Crystal  Symmetry  System  Theory  Remark  Result  measured
GaAs₅  Cc  at 2 GPa  rev-vdW-DF2  -  longest Ga–neighbour distance in the first coordination sphere 2.643 Å; ΔV/V0 -11.38 %  -
LiSr₂RuO₆  I4/m  -  HSE06 hybrid DFT  -  V/N 11.9 Å³ per atom  -
CrRh2Te4  C2/m  -3% biaxial strain in the (100) plane  vdW-DF2  -  net magnetic moment μ 0.43 μB/atom  -
Mn₂Ag₂AsS₆  C2/m  C2/m order with 56% unlike pairs  DFT (PBEsol)  -  formation enthalpy -0.33 eV/atom  -
CsCl-type ThBi  -  -  DFT (PBEsol)  -  formation enthalpy -0.59 eV/atom  -
Ga2PSb  P3m1  -  HISS  -  V/N 24.0 Å³ per atom  -
trimanganese silicide  Pm3̄n  -  MACE-MPA-0 (machine-learned potential)  without LO-TO splitting  highest phonon wavenumber at q = 0 (without LO–TO splitting) 291 cm⁻¹  -
SiSn  P6₃mc  -  TASK  -  E_onset (α = 10 μm⁻¹) 2.341 eV; 589 nm reflectivity 36.95 %; optical constant n at 589 nm 4.090; imaginary part of the refractive index at 589 nm 0.204; optical constant n at 193 nm 0.971; imaginary part of the refractive index at 193 nm 2.567  -
Co₂IrNi₃Ga₂  P4̄m2  +1.5% biaxial strain in the (001) plane, other dimensions held  r2SCAN meta-GGA  -  net magnetic moment μ 0.59 μB/atom  -
Sr2ZnF6  I4/mmm  -  sX-LDA  -  calculated minimum direct band gap 8.180 eV  -
HfTi₂Mo₂N₅  R3m  -  HSE06 hybrid DFT  -  density of electronic states g(E) within roughly 0.2 eV on either side of the Fermi level 0.363 states/eV per atom  -
AgSe  I4/m  -1.2% uniaxial strain along [001]  r2SCAN meta-GGA  -  a-axis lattice constant 8.758 Å; c-axis length 5.166 Å; mass per unit volume 6.264 g/cm³; average nearest-neighbour interatomic distance 2.550 Å; shortest center-to-vertex distance in the Ag coordination polyhedron 2.550 Å; longest Ag–neighbour distance in the first coordination sphere 2.641 Å  -
Ti₅TeS₃  Cm  -  r2SCAN meta-GGA  -  mass per unit volume 4.871 g/cm³; average nearest-neighbour interatomic distance 2.494 Å; a-axis lattice constant 13.47 Å; cell parameter along the b axis 3.442 Å; c-axis length 9.257 Å; conventional-cell β 132.6 degrees  -
FePdSe4  P21/c  -  r2SCAN meta-GGA  -  density of electronic states g(E) within roughly 0.4 eV on either side of the Fermi level 0.620 states/eV per atom; G_Hill 47.84 GPa; Young's modulus (Voigt–Reuss–Hill average) 124.7 GPa; Voigt-Reuss-Hill Poisson ratio ν_VRH 0.303; vL (polycrystal) 4.790 km/s; aggregate shear-wave velocity VS 2.545 km/s  -
orthorhombic KCNS  -  +3% uniaxial strain along [100], other dimensions held  DFT (PBEsol)  -  average nearest-neighbour interatomic distance 1.737 Å; shortest center-to-vertex distance in the N coordination polyhedron 1.193 Å; longest N–neighbour distance in the first coordination sphere 1.193 Å  -
CsCuSe  P63/mmc  -  PET-MAD-S 1.6 (machine-learned potential)  -  frequency of the lowest Γ-point optical mode (negative values denote imaginary frequencies) 45.67 cm⁻¹  -
BiAs7O12  P1  -  HSE06+D3(BJ)  -  calculated minimum direct band gap 3.644 eV  -
rock-salt ZnO  Fm-3m  -0.5% uniaxial strain along [111]  PBEsol+D3(BJ)  doubtful  hole eff. mass (directional harmonic avg.) 0.747 m₀  unstrained ZnO (wurtzite, P63mc): hole mass = 0.59 m_e
NaMgSbCl₆  P312  -  DFT-LDA  -  CBM effective mass 0.95 m₀  -
Mg₂Zn₃Se₅  Imm2  -  SevenNet-0+D3(BJ) (machine-learned potential)  -  frequency of the lowest Γ-point optical mode (negative values denote imaginary frequencies) 48.31 cm⁻¹  -
ScHTeSe  Cmc2₁  -  r2SCAN+D3(BJ)  -  hole eff. mass (directional harmonic avg.) 0.341 m₀  -
MgAl2Te4  Ama2  -  r2SCAN meta-GGA  -  V/N 32.9 Å³ per atom  -
La2PdNiPb2  P-6m2  -  TM  -  density of electronic states g(E) within roughly 0.2 eV on either side of the Fermi level 0.626 states/eV per atom  -
Hf₂NbS₅Te  P3m1  -  DFT-LDA  -  calculated energy band gap 0.00 eV  -